ordered Cs0.5Rb2.5CO3F [Pm]
functional: GGA-PBEsol
remark: doubtful
hole mass (harmonic mean over directions): 4.437 m_e

ordered ZnS0.6Se0.2Te0.2 [R3m]
functional: GGA-PBEsol
remark: doubtful: the gap is so narrow that the bands may be inverted
hole mass (harmonic mean over directions): 0.237 m_e

AgCuCo2O4 [P-6m2]
functional: AM05+SOC
remark: doubtful: the gap is so narrow that the bands may be inverted
hole mass (harmonic mean over directions): 3.784 m_e

C2NaO2 [C2/m]
functional: LDA
remark: doubtful: it relaxed to a cell whose proportions differ from the given one's by over 8%
hole mass (harmonic mean over directions): 2.789 m_e

Fr2AsOCl5 [I4mm]
functional: r²SCAN
remark: doubtful
hole mass (harmonic mean over directions): 9.061 m_e

FrScSe2 [R-3m]
functional: GGA-PBEsol
hole mass (harmonic mean over directions): 0.374 m_e
shear modulus (Hill average): 25.66 GPa
Young's modulus (Hill average): 64.07 GPa
elastic constant C11: 73.80 GPa
elastic constant C12: 21.82 GPa

AgBaP3Si2 [P21/m]
functional: GGA-PBEsol
hole mass (harmonic mean over directions): 0.497 m_e
shear modulus (Hill average): 23.46 GPa
Young's modulus (Hill average): 59.11 GPa
Poisson's ratio (Hill average): 0.260
longitudinal speed of sound in a polycrystal: 4.125 km/s

Be4SeTe3 [P-4m2]
functional: mBEEF
hole mass (harmonic mean over directions): 0.327 m_e